DFT results

According to PET-OMAD-S (machine-learned potential), SnSiGe2 (Pm) (+1% uniaxial strain along [010]) (remark: without LO-TO splitting) has an ω_max(Γ) of 369 cm^-1.
According to DFT-r2SCAN, orthorhombic BaSr3Co2Pd2N2 (Fmmm) ((010) plane strained biaxially by -0.5%) (remark: without LO-TO splitting) has an ω_max(Γ) of 864 cm^-1.